DFT-HSE06 gives CaLi2Ga [Fm-3m] a lowest optical phonon at the zone centre (negative if imaginary) of 130.6 cm⁻¹.

DFT-PBEsol gives K2UO4 [I4/mmm] (biaxially strained by +1% in the (100) plane) a lowest optical phonon at the zone centre (negative if imaginary) of 87.85 cm⁻¹, a mean electronic relative permittivity of 3.820 and a long-wavelength refractive index (mean over directions) of 1.955.

DFT-HSE06 gives Ba4Ni [Pm-3m] a lowest optical phonon at the zone centre (negative if imaginary) of 49.32 cm⁻¹.

PET-MAD-S 1.6+D3(BJ) (machine-learned potential) gives Cd2Zn2S3Se [R3m] a lowest optical phonon at the zone centre (negative if imaginary) of 32.65 cm⁻¹.

HSEsol predicts that NiAl2Cu3 [Pmmm] has a lowest optical phonon at the zone centre (negative if imaginary) of 134.5 cm⁻¹.

B1WC gives SrTiIrAl [F-43m] a lowest optical phonon at the zone centre (negative if imaginary) of 126.1 cm⁻¹.

DFT-PBEsol predicts that Sr2AuSn [Amm2] has a lowest optical phonon at the zone centre (negative if imaginary) of 47.23 cm⁻¹.

DFT-PBEsol predicts that CoCu3Sn4 [P-3m1] has a lowest optical phonon at the zone centre (negative if imaginary) of 72.52 cm⁻¹.

SevenNet-l3i5 (machine-learned potential) predicts that PbCdSTe [I-4m2] has a lowest optical phonon at the zone centre (negative if imaginary) of -91.86 cm⁻¹.

SevenNet-l3i5 (machine-learned potential) predicts that Ti2Co3Zn [R-3m] has a lowest optical phonon at the zone centre (negative if imaginary) of -25.13 cm⁻¹.

rVV10 gives CO2 [P42/mnm] (P = 1 GPa) a lowest optical phonon at the zone centre (negative if imaginary) of 116.4 cm⁻¹.

PET-OMAD-S (machine-learned potential) gives In2B2N3As [R3m] a lowest optical phonon at the zone centre (negative if imaginary) of -178.0 cm⁻¹.

PET-MAD-S 1.6 (machine-learned potential) gives LaGa2 [P6/mmm] ((11-20) in-plane biaxial strain of -3.6%, no out-of-plane cell relaxation) a lowest optical phonon at the zone centre (negative if imaginary) of -46.44 cm⁻¹.

MACE-MPA-0 (machine-learned potential) predicts that Fe3GaAl2 [P4/mmm] has a lowest optical phonon at the zone centre (negative if imaginary) of 142.4 cm⁻¹.

HSE06+D3(BJ) gives C6H4S4 [P-1] (at 4 GPa) a lowest optical phonon at the zone centre (negative if imaginary) of 38.04 cm⁻¹.

PET-MAD-S 1.6 (machine-learned potential) predicts that In3B4N6As [R3m] has a lowest optical phonon at the zone centre (negative if imaginary) of -61.27 cm⁻¹.